Computed values

Calculations on MgHf2Au3 (space group P4/mmm) with SevenNet-l3i5 (machine-learned potential) yield an arithmetic mean of the Voigt and Reuss shear moduli of 17.27 GPa, a modulus of elasticity (Hill average) of 49.21 GPa, a C11 of 112.2 GPa, a C12 of 100.3 GPa, a C13 of 116.0 GPa and a C33 of 149.3 GPa.